DFT results

Calculations on Co2ZnSi(110) (P4/mmm) (11.4 Å thick layer) with optPBE-vdW yield a theoretical band gap of 0.00 eV.

With HSE06 hybrid DFT, we obtain for LaRhP(110) (I4_1md) (5.8 Å thick layer) a theoretical band gap of 0.00 eV. When bulk LaRhP (I41md) is measured, the band gap is 0 eV (a metal, no gap).

Calculations on KRhSe2(11-20) (P-3m1) (9.6 Å thick layer) with HSEsol yield a theoretical band gap of 0.91 eV.

Calculations on RhPd4(10-11) (R-3m) (9.4 Å thick layer) with GAM yield a theoretical band gap of 0.00 eV.

Calculations on Ti2TeSe6 (C2/m) with HSE12 yield a theoretical band gap of 0.65 eV.

Calculations on Cd3Y3PtCu2 (P-62m) with DFT (PBEsol) yield a theoretical band gap of 0.00 eV.

Calculations on RuTlOCl4 (C2/m) with r2SCAN+rVV10 yield a theoretical band gap of 0.00 eV.

With N12-SX, we obtain for MgCd3STe3(11-20) (P3m1) (8.9 Å thick layer) a theoretical band gap of 2.61 eV.

With vdW-DF-cx, we obtain for orthorhombic Cd2SnO4 a theoretical band gap of 0.58 eV.

Calculations on Cs4KH5(11-20) (R-3m) (8.6 Å thick layer) with N12-SX yield a theoretical band gap of 2.60 eV.

Calculations on Ag2ZnIn(100) (I4/mmm) (4.1 Å thick layer) with r2SCAN+SOC yield a theoretical band gap of 0.00 eV.

With HISS, we obtain for the (110) surface of LaScGa2 (Fm-3m) (10.0 Å film) a theoretical band gap of 0.00 eV.

Calculations on Cr3CAs(110) (Cmcm) (5.6 Å thick layer) with HSE06 hybrid DFT (remark: not the ground state) yield a theoretical band gap of 0.00 eV.

Calculations on Cr2Cu2SbS6 (C2/m) with HSE06 hybrid DFT yield a theoretical band gap of 0.58 eV.

With HSE06 hybrid DFT, we obtain for La5YNi4Au4 (P-1) a theoretical band gap of 0.00 eV.

With HSE06 hybrid DFT, we obtain for LiMnF4 (P21/c) a theoretical band gap of 3.95 eV.

Calculations on Mg4ZnSe5(100) (I-4m2) (4.1 Å thick layer) with HSE06 hybrid DFT yield a theoretical band gap of 3.85 eV.

Calculations on MnNi2 (I4_1/amd) with HSE06 hybrid DFT yield a theoretical band gap of 0.00 eV.

Calculations on a 2D slab of BiSbSeTe2 with HSEsol yield a theoretical band gap of 1.05 eV.

Calculations on OsHBr4Cl2 (P-1) with HSE06+D3 yield a theoretical band gap of 1.46 eV.

Calculations on ZnBr2 (I-42d) with HSE12 yield a theoretical band gap of 5.02 eV.

Calculations on a thin (010)-oriented layer of TiNi5 (ca. 10 Å thick) with DFT (PBEsol) yield a theoretical band gap of 0.00 eV.

Calculations on NbW2Mo4 (I4mm) with vdW-DF3-opt2 yield a theoretical band gap of 0.00 eV.

Calculations on HfNb2Pd15Si3 (Cmmm) with HSE12 yield a theoretical band gap of 0.00 eV.